| formula | system | method | remark | total energy relative to the wurtzite structure [meV per formula unit] |
|---|---|---|---|---|
| layered hexagonal Al$_{0.75}$Sc$_{0.25}$N doped with 12.5 cat% Y, held flat | fully relaxed, single Al$_{30}$Sc$_{12}$Y$_6$N$_{48}$ SQS | r2SCAN+rVV10 | not checked against measurements | 115.3 |
| zinc and tantalum co-doped zinc blende AlN, 33.3 at.% Zn and 16.7 at.% Ta on the cation sublattice | fully relaxed, single Al$_{24}$Zn$_{16}$Ta$_8$N$_{48}$ SQS | LDA | not checked against measurements | 46.1 |
| cubic zinc-blende AlN with 4.17% of the cations substituted by La | fully relaxed, single Al$_{46}$La$_2$N$_{48}$ SQS | LDA | not checked against measurements | 50.6 |
| rocksalt-structured AlN with substitutional In at a cation fraction of 8.33% | fully relaxed, single Al$_{44}$In$_4$N$_{48}$ SQS | r2SCAN+rVV10 | this method missed its lab check | 396.9 |
| Zn$_{0.67}$Mg$_{0.33}$O constrained to the flat-layered hexagonal structure and containing 4.17% Na on a cation basis plus compensating V_O on 2.08% of the O sublattice | fully relaxed, single Zn$_{30}$Mg$_{16}$Na$_2$O$_{47}$ SQS | LDA | not checked against measurements | 31.1 |
| layered hexagonal GaN doped with 33.3 cat% Yb, held flat | fully relaxed, single Ga$_{32}$Yb$_{16}$N$_{48}$ SQS | HSE06 on r2SCAN+rVV10 geometries | not checked against measurements | 247.9 |
| Zn$_{0.67}$Mg$_{0.33}$O:Ge with compensating cation vacancies, layered hexagonal with the layers fixed flat, cation-site fractions 2.08% Ge and 2.08% vacant | fully relaxed, single Zn$_{30}$Mg$_{16}$GeO$_{48}$ SQS | r2SCAN | not checked against measurements | 34.3 |
| zinc and zirconium co-doped zinc blende AlN, 12.5 at.% Zn and 12.5 at.% Zr on the cation sublattice | fully relaxed, single Al$_{36}$Zn$_6$Zr$_6$N$_{48}$ SQS | LDA | not checked against measurements | 28.7 |
| layered hexagonal Al$_{0.83}$Sc$_{0.17}$N doped with 4.17 cat% Lu, held flat | fully relaxed, single Al$_{38}$Sc$_8$Lu$_2$N$_{48}$ SQS | r2SCAN | not checked against measurements | 160.1 |
| zinc blende AlN with B on 16.7% of the cation sites | stress-free, one quasi-random Al40B8N48 cell | r2SCAN+rVV10 | not checked against measurements | 40.3 |
| calcium and titanium co-doped zinc blende AlN, 12.5 at.% Ca and 12.5 at.% Ti on the cation sublattice | fully relaxed, single Al$_{36}$Ca$_6$Ti$_6$N$_{48}$ SQS | LDA | not checked against measurements | 56.8 |
| h-BN-like bulk AlN (layers kept flat) with 8.33 cat.% Y overall and alternating Y-containing and Y-free basal planes | σ = 0, Al$_{44}$Y$_4$N$_{48}$ supercell | LDA | not checked against measurements | 210.7 |
| layered hexagonal (held flat) GaN with Sr on 12.5% of the cation sites and Ti on 12.5% of the cation sites | stress-free, one quasi-random Ga36Sr6Ti6N48 cell | PBEsol | not checked against measurements | 325.4 |
| magnesium and vanadium co-doped zinc blende AlN, 16.7 at.% Mg and 8.33 at.% V on the cation sublattice | fully relaxed, single Al$_{36}$Mg$_8$V$_4$N$_{48}$ SQS | r2SCAN | not checked against measurements; a structure has almost no gap, so the k-mesh may be too coarse | 108.4 |
| AlN in the NaCl (B1) structure containing 8.33% zinc and 8.33% titanium on the metal sites | fully relaxed, single Al$_{40}$Zn$_4$Ti$_4$N$_{48}$ SQS | PBEsol | the same calculation in r2SCAN+rVV10 missed its lab check | 186.5 |
| hexagonal Al$_{0.67}$Sc$_{0.33}$N (layered, basal planes fixed flat) with site occupancies of 4.17% Ca (cation) and 4.17% O (anion) | fully relaxed, single Al$_{30}$Sc$_{16}$Ca$_2$N$_{46}$O$_2$ SQS | r2SCAN+rVV10 | not checked against measurements | 87.8 |
| GaN, layered hexagonal, buckling suppressed by constraint, cation-site dopants Ca (8.33%) and Ge (8.33%) | fully relaxed, single Ga$_{40}$Ca$_4$Ge$_4$N$_{48}$ SQS | LDA | not checked against measurements | 406.5 |
| rock salt AlN with B on 8.33% of the cation sites and Lu on 8.33% of the cation sites | stress-free, one quasi-random Al40B4Lu4N48 cell | PBEsol | the same calculation in r2SCAN+rVV10 missed its lab check | 246.4 |
| rocksalt-structured GaN with substitutional Sc at a cation fraction of 41.7% | fully relaxed, single Ga$_{28}$Sc$_{20}$N$_{48}$ SQS | r2SCAN+rVV10 | this method missed its lab check | 207.5 |
| ZnO, layered hexagonal, buckling suppressed by constraint, cation-site dopants Li (8.33%) and Ga (8.33%) | fully relaxed, single Zn$_{40}$Li$_4$Ga$_4$O$_{48}$ SQS | r2SCAN+rVV10 | not checked against measurements | 70.8 |
| rock-salt AlN with 6.25% Ge substitution and 2.08% compensating cation vacancies (both per cation site) | fully relaxed, single Al$_{44}$Ge$_3$N$_{48}$ SQS | LDA | the same calculation in r2SCAN+rVV10 missed its lab check | 208.0 |
| AlN, layered hexagonal, buckling suppressed by constraint, cation-site dopants Ca (8.33%) and Ti (8.33%) | fully relaxed, single Al$_{40}$Ca$_4$Ti$_4$N$_{48}$ SQS | r2SCAN+rVV10 | not checked against measurements | 179.9 |
| rock salt GaN with Ge on 6.25% of the cation sites and compensating vacancies on 2.08% of the cation sites | stress-free, one quasi-random Ga44Ge3N48 cell | LDA | the same calculation in r2SCAN+rVV10 missed its lab check | 805.1 |
| hexagonal Al$_{0.67}$Sc$_{0.33}$N (layered, basal planes fixed flat) with site occupancies of 2.08% Ca (cation) and 2.08% O (anion) | fully relaxed, single Al$_{31}$Sc$_{16}$CaN$_{47}$O SQS | HSE06 on r2SCAN+rVV10 geometries | not checked against measurements | 77.7 |